{"compound": "InGa4Bi", "system": "(11-20) film, about 7 Å thick, with Sn for the outermost Ga", "method": "N12", "work function φ [eV]": 3.40}
{"compound": "(010)-oriented monoclinic Bi₃AsSe₂ surface", "space_group": "C2/c, #15", "system": "20.7 Å thin film", "method": "PBEsol", "work function φ [eV]": 3.94}
{"compound": "(100)-oriented D022-TiNi₃ surface", "system": "7.1 Å thin film", "method": "AM05", "work function φ [eV]": 3.90}
{"compound": "(101̄0)-oriented hexagonal indium surface", "space_group": "P6₃/m, #176", "system": "10.1 Å thin film", "method": "BLYP", "work function φ [eV]": 3.37, "measured": "In (tetragonal, I4/mmm): work function 4.12 eV"}